compound, system, method, remark, result
amorphous Ga-Zn oxide (Ga:Zn = 5:1), "Ga atom (bonded to 4 O; 3.63 Å from the defect) at an O vacancy holding two H (charge 0; as two H on metals; the missing O was bonded to 2 Ga and 2 Zn; nearest metals Zn at 1.8 Å, Ga at 2.0 Å, Ga at 2.1 Å, Zn at 2.3 Å and Ga at 3.3 Å)", HSE06 on r²SCAN geometries, "such values missed their lab check; a learned potential made the glass; the sign means little, as η is near 1", C_Q(⁷¹Ga) -12.5 MHz
amorphous In-Ga-Zn oxide (In:Ga:Zn = 1:1:2), "Ga atom (bonded to 4 O at 1.82 to 1.90 Å), defect-free, quenched sample 4", r²SCAN, such values missed their lab check; a learned potential made the glass, C_Q(⁷¹Ga) 20.7 MHz; asymmetry parameter of the nuclear quadrupole interaction 0.52